Computed values

Sc₃RhAu₂ (No. 164) / DFT-PBEsol / density 9.672 g/cm³ / mean distance to the nearest neighbour 2.799 Å / lattice constant a 4.649 Å / lattice constant c 5.795 Å / mean distance from Rh to its 8 nearest neighbours 2.862 Å / mean distance from Au to its 8 nearest neighbours 2.866 Å
A15 Nb₃Ga (No. 223) / LAK / density of states within about 0.2 eV of the Fermi level 1.415 states/eV per atom